DFT results

| Crystal | Case | Method | Remark | Result |
|---|---|---|---|---|
| (0001) β-Si3N4 bearing 6.0 Si-H bonds and 6.0 NH groups per nm² | etch step (*N)2(*NH)SiH + HF(g) → (*N)(*NH)SiHF + *NH (HF breaking the Si-N back bond (to *N)), simulation cell of 1.50 nm² | transition-state theory on r2SCAN+rVV10 | this method missed its lab check on barriers | log10 of the rate of crossing the barrier in s⁻¹ (from the gas at 1 Torr, per free site, 25 °C) -6.4; log10 of the rate of crossing the barrier in s⁻¹ (from the gas at 1 Torr, per free site, 250 °C) -2.8; log10 of the rate of crossing the barrier in s⁻¹ (from the gas at 1 Torr, per free site, 600 °C) -0.9; log10 of the rate constant of crossing the barrier in s⁻¹ (from the adsorbed state, 25 °C) -4.6; log10 of the rate constant of crossing the barrier in s⁻¹ (from the adsorbed state, 250 °C) 2.4; log10 of the rate constant of crossing the barrier in s⁻¹ (from the adsorbed state, 600 °C) 6.1 |
| hydroxylated α-cristobalite SiO2(101) with 4.9 single silanols per nm² | reaction O-Co(C5H5)* + H2O2 → O-Co(OOH)* + CpH (co-reactant's ligand exchange; following O-H* + CoCp2 → O-Co(C5H5)* + CpH; the grafted Co is bonded to one O and one OH of the surface), A = 1.63 nm² per surface cell | transition-state theory on r2SCAN+rVV10 | this method missed its lab check on barriers; a lower path may exist; a spin crossing wasn't calculated; the products lie above the transition state; the reference surface isn't in its lowest form; the reference surface relaxed to a lower form; the surface rearranged as it relaxed | log10 of the rate of crossing the barrier in s⁻¹ (from the gas at 1 Torr, per free site, 100 °C) 3.6; log10 of the rate of crossing the barrier in s⁻¹ (from the gas at 1 Torr, per free site, 200 °C) 3.1; log10 of the rate of crossing the barrier in s⁻¹ (from the gas at 1 Torr, per free site, 300 °C) 2.8; log10 of the rate of crossing the barrier in s⁻¹ (from the gas at 1 Torr, per free site, 400 °C) 2.6; log10 of the rate constant of crossing the barrier in s⁻¹ (from the adsorbed state, 100 °C) 3.7; log10 of the rate constant of crossing the barrier in s⁻¹ (from the adsorbed state, 200 °C) 5.8 |
| bare (100) surface of Si0.5Ge0.5, p(2×2) reconstructed with tilted dimers | etch step SF6(g) → 2 F (each on 1 Si) + SF4 (on 1 Ge), where the SF4 is held only through its F, with no bond from its S to the surface (SF6 breaking its S-F bond), simulation cell of 1.22 nm² | transition-state theory on HSE06-D3(BJ)//r2SCAN+rVV10 | not checked against measurements; one random arrangement of the alloy | log10 of the rate of crossing the barrier in s⁻¹ (from the gas at 1 Torr, per free site, 25 °C) -5.0; log10 of the rate of crossing the barrier in s⁻¹ (from the gas at 1 Torr, per free site, 250 °C) -1.5; log10 of the rate of crossing the barrier in s⁻¹ (from the gas at 1 Torr, per free site, 600 °C) 0.6; log10 of the rate constant of crossing the barrier in s⁻¹ (from the adsorbed state, 25 °C) 1.2; log10 of the rate constant of crossing the barrier in s⁻¹ (from the adsorbed state, 250 °C) 6.3; log10 of the rate constant of crossing the barrier in s⁻¹ (from the adsorbed state, 600 °C) 9.0 |
| Cl/Ge(001)-(2×1), Cl-covered everywhere but the reaction site | reaction SiH3Cl(g) → SiH3* + Cl* (dissociative adsorption) at the two atoms of one dimer (bare Ge and bare Ge), A = 2.56 nm² per surface cell | transition-state theory on RPBE//r2SCAN+rVV10 | r2SCAN+rVV10 missed its lab check on barriers | log10 of the rate of crossing the barrier in s⁻¹ (from the gas at 1 Torr, per free site, 300 °C) -5.0; log10 of the rate of crossing the barrier in s⁻¹ (from the gas at 1 Torr, per free site, 400 °C) -4.0; log10 of the rate of crossing the barrier in s⁻¹ (from the gas at 1 Torr, per free site, 500 °C) -3.2 |